{"compound": "amorphous SiO2 with 4.1 OH per nm²", "system": "reaction O-H* + HfCp(NMe2)3 → O-Hf(C5H5)(NMe2)2* + HNMe2 (HfCp(NMe2)3 = (cyclopentadienyl)tris(dimethylamido)hafnium) at a full inhibitor layer of butyl(dimethylamino)dimethylsilane (bound by SiMe2(nBu)(NMe2) + H* → SiC6H15* + C2H7N; 2.1 per nm²), less one molecule per cell,, 1.45 nm² cell, gas at 10 Pa", "method": "transition-state theory on rev-vdW-DF2//r2SCAN+rVV10", "remark": "not checked against measurements; an unconfirmed saddle; one patch of a glass that a learned potential made; the slab has a lower form; with estimated vibrations", "Arrhenius activation energy at 250 °C, relative to the adsorbed state [eV]": 0.07, "common logarithm of the forward reaction rate coefficient (per second, from the adsorbed state) at 250 °C": 11.1, "lg(k_rev/s⁻¹), T = 250 °C": 6.8, "log10 γ (γ = reaction probability per collision) at 250 °C": -0.3}
{"compound": "amorphous Si3N4 with 4.3 NH2 and 4.3 NH per nm²", "system": "reaction N-H* + SiMe2Cl2 → N-SiMe2Cl* + HCl (SiMe2Cl2 = dichlorodimethylsilane), 1.16 nm² cell, gas at 10 Pa", "method": "transition-state theory on r2SCAN+rVV10", "remark": "this method missed its lab check on sticking probabilities; its edge-sharing tetrahedra may be unusually reactive; one patch of a glass that a learned potential made; the slab has a lower form", "Arrhenius activation energy at 250 °C, relative to the adsorbed state [eV]": 0.61, "log₁₀ of the Arrhenius prefactor for the surface reaction starting from the adsorbed state, in s⁻¹, at 250 °C": 12.4, "common logarithm of the forward reaction rate coefficient (per second, from the adsorbed state) at 250 °C": 6.6, "log10 γ (γ = reaction probability per collision) at 250 °C": -6.4}